Simulation summary

According to DFT (LDA), a sheet of 4H-SnS2 (P63mc) (1 layer) (remark: doubtful: it includes the strain energy of another functional's geometry) has an enthalpy of formation of -0.44 eV per atom.

At the DFT-PBE level, a (0001) film of GaAlO3 (about 9 Å thick, with Sc for the outermost Ga) shows an electron affinity of 1.29 eV.

At the DFT-PBEsol level, a (11-20)-oriented surface of In2NSb (R3m) (3.9 Å thick) shows a specific surface energy of 0.24 J/m2.

At the DFT-PBEsol level, Ag replacing Cd in defect chalcopyrite cadmium aluminum selenide (I-4) (site fraction 1/5) shows an energy of substitution of 1.75 eV.

At the DFT-PBEsol level, a (11-20)-oriented surface of ordered Hg0.4Zn0.6S (R3m) (7.8 Å thick) shows an electron affinity of 4.39 eV.

At the DFT-PBE level, Al2Ga2SbAs3 (Fmm2) (remark: doubtful) shows a conduction-band effective mass of 0.13 m_e.

At the DFT-PBEsol level, SnSi2O6 (C222) shows an enthalpy of formation of -2.35 eV per atom.

At the HSE03 level, AlFeBi2O6 (R3) shows a calculated maximum bandgap in the neighbourhood of the Fermi energy of 2.813 eV, a calculated occupied-unoccupied gap of 2.813 eV and a maximum local spin moment of 4.187 Bohr magnetons.

At the SevenNet-l3i5 (machine-learned potential) level, vanadium replacing W (next to 4 Mo and 4 W) in ordered W0.5Mo0.5 (C2/m) (site fraction 1/12) shows an energy of substitution of -0.17 eV.

According to DFT-PBE, a (11-20)-oriented surface of GaSrSiH (P3m1) (6.3 Å thick) has a specific surface energy of 0.81 J/m2.

Experiment gives unstrained ZrO2 (phase not stated) a band gap of 5.8 eV. At the DFT-PBE level, zirconium dioxide (Ccce) (with +1.5% equibiaxial strain applied parallel to (110)) shows a calculated maximum bandgap in the neighbourhood of the Fermi energy of 4.030 eV and a calculated occupied-unoccupied gap of 4.030 eV.

According to LAK, B replacing Si (site 1 of 7) in ordered Ge0.125Si0.875 (Pm) (site fraction 1/28) (remark: doubtful: it includes the strain energy of another functional's geometry) has an energy of substitution of 1.07 eV.

According to PET-OMat-S (machine-learned potential), a (010)-oriented surface of NbTaAsP (Imm2) (6.8 Å thick) has a specific surface energy of 2.39 J/m2.

According to DFT-PBE, ordered AlP0.75As0.25 (Amm2) has a calculated maximum bandgap in the neighbourhood of the Fermi energy of 1.360 eV and a calculated occupied-unoccupied gap of 1.360 eV.

According to HSE06@PBE, a (110) surface slab of zinc(II) selenide (roughly 10 Å in thickness, outermost Se sites occupied by S) has an electron affinity of 3.60 eV.

At the DFT (r2SCAN) level, a neutral O vacancy defect in GaInO3 (R-3) (40 atoms per supercell, pure elements as reference) shows a formation energy of 4.38 eV.